| Formula | Space group | Method | Surface energy σ [J/m²] |
|---|---|---|---|
| (10-10) trigonal Mo3CsCl7 surface | P-31c | r2SCAN+rVV10 | 0.2 |